First-principles data

Calculations on CoH(PF3)2(ads) → CoH(PF3)(ads) + PF3(ads) on CoSi2(111) with Si termination with r2SCAN+rVV10//rev-vdW-DF2 (remark: the same calculation in rev-vdW-DF2 missed its lab check) yield a transition-state energy relative to the adsorbed reactant of 0.72 eV.

Calculations on the reaction O-H* + SiMe3(NMe2) → O-SiMe3* + HNMe2 (SiMe3(NMe2) = (dimethylamino)trimethylsilane) on hydroxylated rutile SnO2(110), with 4.7 terminal OH and 4.7 bridging OH per nm² (10 Pa gas pressure, 1.29 nm² cell) with transition-state theory on rev-vdW-DF2//r2SCAN+rVV10 (remark: not checked against measurements; a lower, reacted state exists; sensitive to the slab's thickness) yield an Arrhenius activation energy for desorption of the gaseous product at 250 °C of 0.39 eV and a log10[k_des(product) (s⁻¹)] at 250 °C of 12.2.

Calculations on Sn on As's site in zinc-blende InAs (space group F-43m) (charge -1, no free-carrier scattering, 1e20 defects/cm³) with PBEsol (partly with r2SCAN force constants) + T-matrix and Boltzmann transport (remark: the same calculation in r2SCAN missed its lab check on dopants that give free carriers; the defect's scattering is probably a little low; the host's gap nearly or wholly closes in this functional) yield a thermal conductivity (lattice part, 200 K) of 21.5 W/(m·K), a thermal conductivity (lattice part, 400 K) of 10.7 W/(m·K) and a thermal conductivity (lattice part, 600 K) of 6.90 W/(m·K).

Calculations on Sc-doped rutile TiO2 with 2 Sc replacing Ti and 1 O vacancy per 8 formula units (Imm2 configuration, lowest in energy of those found, (001) film with biaxial strain η = +2%, axes in the ideal rutile setting, b ≥ a) with r2SCAN+rVV10 (remark: not checked against measurements) yield a unit-cell edge length a of 4.733 Å, a cell length b of 4.733 Å, a cell parameter along the c axis of 3.018 Å, a V/f.u. of 33.74 Å³ and a largest cell-angle deviation Δθ_max from 90° of 3.5 degrees.

Calculations on an O atom (bonded to 4 Zn; 3.50 Å from the defect) at an O vacancy holding two H (charge +2; as one H on metal and a hydroxyl; the missing O was bonded to 1 In and 3 Zn; nearest metals Zn at 1.9 Å, Zn at 2.0 Å, Zn at 2.4 Å, In at 2.6 Å and Ga at 3.1 Å) in non-crystalline In–Ga–Zn oxide with [In]:[Ga]:[Zn] = 1:1:4 with HSE06 on r2SCAN geometries (remark: such values missed their lab check; a learned potential made the glass) yield an oxygen-17 quadrupolar coupling C_Q of -3.67 MHz.

Calculations on AlCl3 adsorbed on hydroxylated bixbyite Y2O3(111), with 3.1 bridging OH per nm² (coverage 0.52 per nm², intact) with r2SCAN+rVV10 (remark: not checked against measurements) yield an adsorption energy relative to ½ Al2Cl6 of -3.40 eV.

With DD-r2SCAN, we obtain for vanadium (V, which isn't a vacancy) on Ga's site in InGaZnO4 (space group P2/m) (with its cations ordered, net spin 1 μB at charge +1 and 2 μB at charge 0) (remark: such values missed their lab check) a relaxation energy in charge state +1, from the equilibrium geometry of charge state 0 of 1.31 eV, a dimensionless Huang–Rhys coupling constant S for the defect relaxing in charge state +1 from its charge 0 geometry of 34, an energy of the effective phonon mode at charge +1, 1D configuration coordinate for the +1/0 transition of 34 meV, a relaxation energy in charge state 0, from the equilibrium geometry of charge state +1 of 1.36 eV, a dimensionless Huang–Rhys coupling constant S for the defect relaxing in charge state 0 from its charge +1 geometry of 38 and an energy of the effective phonon mode at charge 0, 1D configuration coordinate for the +1/0 transition of 32 meV.

With ωB97M(2)//PBE0-D3(BJ), we obtain for the gas-phase reaction BBr3(NH2Me) → BBr3 + MeNH2 (remark: this method missed its lab check) a bond dissociation enthalpy (BDE) at 298 K of 141.2 kJ/mol.

With r2SCAN+rVV10, we obtain for HBr/NH-terminated TiN(111), NH filling the next N layer (intact molecule, surface coverage 1.08 nm^-2) (remark: an idealized termination; at best metastable, as a reacted form is lower in r2SCAN+rVV10) a shortest Br-H···N hydrogen bond length, from adsorbate H to acceptor N of 2.35 Å and a largest Br-H bond length change upon adsorption of 0.030 Å.

Calculations on the reaction MoCl5 → MoCl4* + Cl* (with one of the surface's O pulled off it and onto the Mo) on amorphous TiO2 film surface with an areal OH density of 4.1/nm² (1.46 nm² supercell) with r2SCAN+rVV10 (remark: this method missed its lab check on barriers; a higher saddle may lie on the way; includes a surface proton's move; one patch of a glass that a learned potential made; other bonds change too) yield an energy barrier with respect to the adsorbed state of 0.11 eV.

Calculations on C solute at the Σ13(431)[-111] symmetric tilt grain boundary of fcc Cu (1.02 at/nm² of solute) with RPBE (remark: the same calculation in r2SCAN missed its lab check) yield a lowest segregation energy E_seg,min with respect to the most stable solute site in bulk Cu (negative if bound) of -0.60 eV.

Calculations on the reaction ScBr3* + H* → ScBr2* + HBr* on the Al/Sc-terminated Al3Sc(111) surface with harmonic transition-state theory on RPBE//rev-vdW-DF2 (remark: no saddle, and the path may rise further) yield a log10 of the forward reaction rate per site in s⁻¹ at unit coverages and 200 °C of -11.0, a log10 of the forward reaction rate per site in s⁻¹ at unit coverages and 300 °C of -6.4 and a log10 of the forward reaction rate per site in s⁻¹ at unit coverages and 400 °C of -3.2.

With r2SCAN, we obtain for Ti-doped tetragonal Hf0.5Zr0.5O2 (P42/nmc) with 9.38% of the cation sites substituted (zero pressure, one Zr15Hf14Ti3O64 SQS) (remark: not checked against measurements) a pseudocubic lattice parameter, shortest axis of 5.055 Å, an intermediate pseudocubic lattice parameter of 5.085 Å and a longest pseudocubic lattice constant of 5.249 Å.

Calculations on the aqueous cleavage of the Si-O bond of Si(OH)2-O in the ring Si(OH)2O(SiH2O)4 (a cluster model of SiO2) by acid hydrolysis with H3O⁺ (3 added explicit waters, c(etchant) = 1 mol/L, along the associative path) with LC-ωPBE-D3(BJ)/SMD//B3LYP-D4 (remark: this method missed its lab check; the change with temperature is unreliable; probably too high, as the hydronium must stay beside the bond) yield a log10 of the reaction rate per bond in 1/s from the Eyring equation at 80 °C with 1 M etchant of -1.4 and a log10 of the reaction rate per bond in 1/s from the Eyring equation at 160 °C with 1 M etchant of -0.8.

With r2SCAN+rVV10 + transition-state theory with a kT/h prefactor, we obtain for an As dangling bond (backed by one Al, one Ga and one In) near the interface of Al2O3 on As-terminated In0.5Ga0.5As(001) (1.0 Å into the In0.5Ga0.5As from interface 2, the lower As-terminated (001) face of In0.5Ga0.5As against Al2O3, total charge 0, reaction: As• + NH3 → As-NH2 + H) (remark: one path at one site in one model; the bonds that change differ from those named; the released atom ends up bonded, not free; not checked against measurements) a base-10 logarithm of the zero-point-corrected forward rate in s⁻¹ at 125 °C of 3.2, a base-10 logarithm of the zero-point-corrected forward rate in s⁻¹ at 400 °C of 7.4, a log10(k_rev/s⁻¹) with zero-point energy correction at 125 °C of -2.9 and a log10(k_rev/s⁻¹) with zero-point energy correction at 400 °C of 3.8.

With HSE06 on r2SCAN geometries, we obtain for a Zn atom (neighbours O at 1.95, 1.99, 2.04 and 2.44 Å; nearest metal Zn at 2.97 Å; 1.84 Å from the defect) at an O vacancy (charge +1; the missing O was bonded to 4 Zn; nearest metals Zn at 1.8 Å, Zn at 1.8 Å, Zn at 1.9 Å, Zn at 2.1 Å and Ga at 3.4 Å) in non-crystalline In–Ga–Zn oxide with [In]:[Ga]:[Zn] = 5:1:6 (remark: a learned potential made the glass; it may ionize in a larger cell; this form is never the stable one in HSE06) a spin-up minus spin-down s-electron count in the atomic PAW sphere of 0.035 electrons, a p-projected spin density integrated over the atomic PAW sphere of 0.034 electrons and a spin-up minus spin-down d occupation in the atom's PAW sphere of 0.006 electrons.

With r2SCAN+rVV10, we obtain for a P4mm BaTiO3(001) ferroelectric capacitor with VO2-terminated SrVO3(001) top and bottom electrodes in short circuit (17 cation planes thick, ending in BaO, cubic perovskite SrVO3 strained to fit the film, abrupt single-domain model, at the interface that the polarization points away from) (remark: not checked against measurements) a distance between the film's outermost cation plane and the first electrode plane of 2.01 Å, a Δz_buckling (first electrode layer) of 0.06 Å, a total Bader charge in the interface-side half of the electrode slab of -0.59 e/nm², an average Bader charge of the film's outermost O atoms of -1.23 e and a maximum height of the film's O atoms above its outermost cation plane of 0.11 Å.

With r2SCAN, we obtain for an In atom (bonded to 5 O and 1 H; to 6 O without the defect; 2.32 Å from the defect) at an O vacancy holding one H (charge +1; as H on metal; the missing O was bonded to 4 In; nearest metals In at 1.9 Å, In at 2.2 Å, In at 2.3 Å, In at 2.5 Å and In at 3.7 Å) in amorphous In2O3 (remark: not checked against measurements; a learned potential made the glass; without the cell's charged background, about 0.2 eV higher per unit of positive charge; with the core hole its sign may differ) an initial-state In 1s core-level binding energy shift relative to the In average in the defect-free film of 0.20 eV and an initial-state ΔBE(In 1s) vs. the same atom without the defect of 0.46 eV.

With scalar-relativistic MP2, we obtain for an isolated system of one neutral palladium atom and one neutral xenon atom (lowest state found, referenced to the free atoms) (remark: not checked against measurements) an interaction energy ΔE_int at 1.6 Å of 18.42 eV, an interaction energy ΔE_int at 1.8 Å of 6.680 eV, an interaction energy ΔE_int at 2 Å of 1.778 eV, an interaction energy ΔE_int at 2.2 Å of -0.061 eV and an interaction energy ΔE_int at 2.4 Å of -0.586 eV.

Calculations on an isolated system of one neutral helium atom and one neutral rhodium atom (lowest electronic state found, unrestricted calculation) with scalar-relativistic r2SCAN yield a 2M_S at R = 0.7 Å of 1, a 2M_S at R = 0.8 Å of 1, a 2M_S at R = 0.9 Å of 1, a 2M_S at R = 1 Å of 1, a 2M_S at R = 1.1 Å of 1 and a 2M_S at R = 1.2 Å of 1.

Calculations on the gas-phase reaction Hf(OMe)3(OEt) → Hf(OH)(OMe)3 + C2H4 with CCSD(T)//PBE0-D3(BJ) (remark: not checked against measurements) yield a reaction enthalpy at 298 K of 58.4 kJ/mol.

With r2SCAN+rVV10, we obtain for the reaction O-H* + HfCp(NMe2)3 → O-Hf(C5H5)(NMe2)2* + HNMe2 (HfCp(NMe2)3 = (cyclopentadienyl)tris(dimethylamido)hafnium) at a full inhibitor layer of (dimethylamino)trimethylsilane (bound by SiMe3(NMe2) + H* → SiC3H9* + C2H7N; 2.5 per nm²) on amorphous HfO2 with 6.7 OH per nm² (1.19 nm² cell) (remark: not checked against measurements; a surface atom is drawn up, over an unknown barrier; one patch of a glass that a learned potential made; other bonds change too; the separated products may be too high) a reaction energy including product desorption, relative to the separated reactants of 0.20 eV.

With G₀W₀@r2SCAN + r2SCAN relaxation energies, we obtain for Sn on Mg's site in MgO (space group Fm-3m) (remark: an unsure finite-size correction; the host's gap may be too narrow; not converged with the cell's size; not checked against measurements) a (+2/0) charge transition level above the VBM of 5.20 eV.

Calculations on a Ga atom (neighbours O at 1.83, 1.89 and 1.93 Å; H at 1.55 Å; nearest metal Ga at 3.11 Å; 1.55 Å from the defect) at an O vacancy holding one H (charge -1; as H on metal; the missing O was bonded to 3 Ga; nearest metals Ga at 1.4 Å, In at 2.1 Å, Zn at 2.4 Å, Ga at 3.3 Å and Ga at 3.4 Å) in amorphous In-Ga-Zn oxide (In:Ga:Zn = 1:3:2) with HSE06 on r2SCAN geometries (remark: such values missed their lab check; a learned potential made the glass; metals trap two of the electrons, and in HSE06 such forms are almost never as stable as charge +1) yield a ⁷¹Ga NMR quadrupolar coupling parameter C_Q of -28.3 MHz and a η (EFG) of 0.39.

With HSE06 on r2SCAN geometries, we obtain for an In atom (neighbours O at 2.07, 2.11, 2.13 and 2.24 Å; nearest metal Ga at 2.81 Å; 2.77 Å from the defect) with the most spin in its sphere at an O vacancy holding one H (charge 0; as H on metal; the missing O was bonded to 3 In and 1 Ga; nearest metals Ga at 1.8 Å, In at 2.2 Å, In at 2.4 Å, In at 2.8 Å and Ga at 3.0 Å) in amorphous indium-gallium oxide (1:2 In:Ga) (remark: a learned potential made the glass; this form is never the stable one in HSE06) a spin-up minus spin-down s-electron count in the atomic PAW sphere of 0.095 electrons, a p-projected spin density integrated over the atomic PAW sphere of 0.061 electrons and a spin-up minus spin-down d occupation in the atom's PAW sphere of 0.016 electrons.

Calculations on an unsupported (010) nanosheet comprising 6 cationic layers of antipolar Pbca-Hf0.5Zr0.5O2 ((hkl) in the 10.0 × 5.2 × 5.1 Å cell setting, Hf/Zr ordered in alternate planes, in-plane ε_xx = ε_yy = -3%, no adsorbates) with one-shot HSE06 on r2SCAN+rVV10 orbitals and geometries (remark: not checked against measurements; the k-mesh can miss a band edge) yield an energy from the valence band maximum to the vacuum level (average of both surfaces) of 8.48 eV, an EA (average of both surfaces) of 3.35 eV and a calculated band gap E_g (counting any surface states) of 5.13 eV.

Calculations on the reaction GeCl4(g) → GeCl3* + Cl* (dissociative adsorption; GeCl3 goes to the Si atom and Cl to the Ge atom) at neighbouring atoms of two dimers in one row (bare Si and bare Ge) on H/Si(001)-(2×1), H-covered everywhere but the reaction site (2.36 nm² surface cell) with transition-state theory on r2SCAN+rVV10 (remark: this method missed its lab check on barriers; a lower path may exist) yield a log k (base 10, s⁻¹) referenced to the adsorbed state, T = 800 °C of 11.6 and a log k (base 10, s⁻¹) referenced to the adsorbed state, T = 1000 °C of 11.7.

Calculations on H2* + Cl* → HCl* + H* on Al3Ta (110), Al-terminated surface with optB88-vdW//rev-vdW-DF2 (remark: not checked against measurements) yield a reaction energy for separately adsorbed reactants and products of 1.51 eV.

With CCSD(T)//ωB97X-D3(BJ), we obtain for the gas-phase dissociative electron attachment e⁻ + SiBrI3 → SiBrI2⁻ + I (remark: not checked against measurements) a thermochemical onset at 0 K of -0.42 eV.

Calculations on the gas-phase reaction V(tBu)Cl3 → VCl3 + tBu with a collision-limit estimate on r2SCAN-D4//PBE0-D3(BJ) (remark: not checked against measurements) yield an upper-bound log10 k(p→∞) at 200 °C, with k in s⁻¹ of 1.5, an upper-bound log10 k(p→∞) at 300 °C, with k in s⁻¹ of 4.6 and an upper-bound log10 k(p→∞) at 400 °C, with k in s⁻¹ of 6.8.

Calculations on the surface reaction CH3N(CH2)CH2CN(CH)CH3_ads → CH3N(CH)CH2CN(CH)CH3_ads + H_ads on CoAl(110), Al/Co termination with rev-vdW-DF2 yield a transition-state C–H bond length for the bond being broken of 1.62 Å, a rigid-slab imaginary frequency at the first-order saddle point, given as a positive number of 782 cm-1, a net Bader charge of the adsorbate at the transition state of -1.41 e and a ΔZPE‡ (forward) of -0.16 eV.

With r2SCAN+rVV10 on r2SCAN geometries, we obtain for an extra K atom in amorphous Si2N2O (Fermi level at mid-gap) (remark: not checked against measurements; a learned potential made the glass; the guest binds to a flaw of the glass in some cells) a charge state with the lowest formation energy of 1 e.